Computed values

[r2SCAN+rVV10, from the Fermi surface] 4Hb-S2Ta: average unscreened plasma frequency = 3.52 eV